First-principles data

antifluorite Na2S in Fm-3m / r2SCAN+rVV10 / frequency of the lowest Γ-point optical mode 196 cm-1 / top of the phonon spectrum at Γ with the LO–TO correction applied 300 cm-1 / mean polar phonon frequency 218 cm-1
β-Ga2O3 in C2/m, #12 / r2SCAN+rVV10 / frequency of the lowest Γ-point optical mode 111 cm-1 / top of the phonon spectrum at Γ with the LO–TO correction applied 796 cm-1 / smallest principal static dielectric constant 9.89
strontium gallium selenide (SrGa2Se4) in I422, #97 / r2SCAN+rVV10 / frequency of the lowest Γ-point optical mode 49 cm-1 / top of the phonon spectrum at Γ with the LO–TO correction applied 292 cm-1
potassium hafnium oxide (K2HfO3) in P6_3/mcm, #193 / r2SCAN+rVV10 / frequency of the lowest Γ-point optical mode 41 cm-1 / top of the phonon spectrum at Γ with the LO–TO correction applied 645 cm-1
AuScSe2 in R-3m / r2SCAN+rVV10 / frequency of the lowest Γ-point optical mode 56 cm-1 / top of the phonon spectrum at Γ with the LO–TO correction applied 319 cm-1
KLiP2O6 in P2_1/c, #14 / r2SCAN+rVV10 / frequency of the lowest Γ-point optical mode 18 cm-1 / top of the phonon spectrum at Γ with the LO–TO correction applied 1337 cm-1
potassium lithium fluoride (KLi2F3) in I4/mmm, #139 / r2SCAN+rVV10 / frequency of the lowest Γ-point optical mode 111 cm-1 / top of the phonon spectrum at Γ with the LO–TO correction applied 645 cm-1
RbKLuF5 in C2/m / r2SCAN+rVV10 / frequency of the lowest Γ-point optical mode 56 cm-1 / top of the phonon spectrum at Γ with the LO–TO correction applied 473 cm-1
rubidium tantalum tungsten oxide (RbTaWO6) in Imma, #74 / r2SCAN+rVV10 / frequency of the lowest Γ-point optical mode -143 cm-1 / top of the phonon spectrum at Γ with the LO–TO correction applied 973 cm-1
titanium aluminum nitride (Ti20Al12N13) in P3m1, #156 / r2SCAN / frequency of the lowest Γ-point optical mode 24 cm-1 / ω_max(Γ) without LO-TO splitting 887 cm-1
calcium vanadium oxide (CaV2O6) in C2/m, #12 / r2SCAN+rVV10 / frequency of the lowest Γ-point optical mode 101 cm-1 / top of the phonon spectrum at Γ with the LO–TO correction applied 1045 cm-1
potassium silver phosphide (KAg2P) in P4/nmm, #129 / r2SCAN+rVV10 / frequency of the lowest Γ-point optical mode 42 cm-1 / top of the phonon spectrum at Γ with the LO–TO correction applied 313 cm-1
Sr(SeCN)2 in C2/c, #15 / r2SCAN+rVV10 / frequency of the lowest Γ-point optical mode 28 cm-1 / top of the phonon spectrum at Γ with the LO–TO correction applied 2116 cm-1
sodium tin fluoride (Na2SnF6) in P4_2/mnm, #136 / r2SCAN+rVV10 / frequency of the lowest Γ-point optical mode 10 cm-1 / top of the phonon spectrum at Γ with the LO–TO correction applied 610 cm-1
lithium calcium yttrium nitride (LiCaYN2) in P3m1, #156 / r2SCAN+rVV10 / frequency of the lowest Γ-point optical mode 144 cm-1 / top of the phonon spectrum at Γ with the LO–TO correction applied 590 cm-1 / mean polar phonon frequency 226 cm-1
Ca(SCN)2 in P2_1/c, #14 / r2SCAN+rVV10 / frequency of the lowest Γ-point optical mode 38 cm-1 / top of the phonon spectrum at Γ with the LO–TO correction applied 2131 cm-1